Q: What does DFT-LDA give for TiMoS2Te2 in P-6m2 (+1.5% biaxial strain in the (0001) plane)?
A: The cell volume per atom is 21 A^3/atom.

Q: What does r2SCAN meta-GGA give for Heusler AuAgZn₂ (ε_biax = +2.4% in the (001) plane)?
A: The lowest optical phonon frequency at Γ (imaginary shown as negative) is 87.20 cm⁻¹.